| Compound | Case | Functional | Remark | Result |
|---|---|---|---|---|
| uncoated wurtzite-phase ZnO (10-10) | ordered monolayer of the phosphonic acid C6H2F5O3P (R-PO(OH)2 → RPO3H* + H*, R = pentafluorophenyl, H* on a surface anion), surface density 2.39 molecules per nm², 2 in each cell | optB88-vdW on rev-vdW-DF2 geometries | this kind of calculation missed its lab check; such changes were mostly too negative; protons moved, so the layer isn't quite the equation's product | vacuum level shift ΔE_vac on coating, excluding band bending 0.95 eV |
| bare θ-TaN(0001), ending in Ta | ordered monolayer of the amine C8H19N (R-NH2 → RNH2*, R = octyl), surface density 5.38 molecules per nm², 2 in each cell | r2SCAN+rVV10 on rev-vdW-DF2 geometries | this kind of calculation missed its lab check; such changes were mostly too negative | work function shift ΔΦ on coating -3.33 eV |